First-principles data

Calculations on C18H4Cl4As4S4 in P-1 (-3% uniaxial strain along [001]) with HSE06+D3(BJ) (remark: doubtful) yield a harmonic average of the effective mass of holes over crystal directions of 2.341 m0.
Calculations on MgAc2O4 in I4/mmm with r²SCAN yield a harmonic average of the effective mass of holes over crystal directions of 1.479 m0.
Calculations on hexagonal SrNiO3 in P63/mmc, No. 194 (+3% axial strain along [1-100] at fixed cross-section) with GGA-PBEsol (remark: doubtful) yield a harmonic average of the effective mass of holes over crystal directions of 3.421 m0.
With TM, we obtain for Sr4Zr3O10 in I4/mmm, No. 139 (uniaxial strain ε = +3% along [100]) a harmonic average of the effective mass of holes over crystal directions of 1.524 m0.
With GGA-PBEsol, we obtain for Pb2ZnS2Se in Cmc21, No. 36 a harmonic average of the effective mass of holes over crystal directions of 0.923 m0.
Calculations on SrMnWO6 in P312, No. 149 with HSE yield a harmonic average of the effective mass of holes over crystal directions of 2.383 m0, a GH of 51.00 GPa, a Hill-averaged Young's modulus of 132.5 GPa, a stiffness matrix element C11 of 248.1 GPa, a stiffness matrix element C12 of 109.7 GPa and a stiffness matrix element C13 of 58.39 GPa.
Calculations on AgAuSnO2 in C2/c, No. 15 with SCAN+rVV10 yield a harmonic average of the effective mass of holes over crystal directions of 0.364 m0.
With revTPSS, we obtain for AlBN2 in Pmm2, No. 25 (under an applied pressure of 8 GPa) a harmonic average of the effective mass of holes over crystal directions of 1.176 m0.